[LAK on r2SCAN geometries] a-InGaZnO (In:Ga:Zn = 3:1:1), In atom (bonded to 5 O at 2.02 to 2.55 Å), melt-quench model no. 1, without defects (remark: such values missed their lab check, which had only other elements; a learned potential made the glass; the sign means little, as η is near 1): C_Q(¹¹⁵In) = -318 MHz
[rev-vdW-DF2] substitutional B on one Si site 4.4 Å below the Si-terminated (112) surface of tetragonal MoSi2: perpendicular height of boron measured from the outermost atoms of the clean surface = -4.49 angstrom, distance of B from the ideal lattice position = 0.19 angstrom, B–Si nearest-neighbour distance = 2.39 angstrom, B–Mo nearest-neighbour distance = 2.49 angstrom, atoms-in-molecules (AIM) charge of boron = -0.51 e, max. host atom displacement = 0.19 angstrom
[RPBE//rev-vdW-DF2] step in which adsorbed Ta(CH3)3Cl2 and adsorbed AlCl2 react to give adsorbed Ta(CH3)3Cl and adsorbed AlCl3 on Al-terminated Al3Ta(110) (remark: an adsorbed state has a lower form, perhaps behind a barrier; the barrier may be too low, as DFT didn't follow the whole path; no saddle, as the path falls straight to the products): barrier along the proposed path, relative to the separately adsorbed reactants = 0.63 eV
[rev-vdW-DF2] clean Cu2O(111), ordered monolayer of the thiol C8H18S (R-SH → RS* + H*, R = octyl, H* on a surface anion), 4.84 molecules per square nanometre, with 3 in the computational cell (remark: a non-stoichiometric surface may be more stable; the molecules pull a cation off the surface, and may etch it): number of gauche defects in the tails = 0 per cell, average number of bonds formed with the substrate = 2 per molecule, average length of the bonds between the molecule's sulfur and surface copper = 2.16 angstrom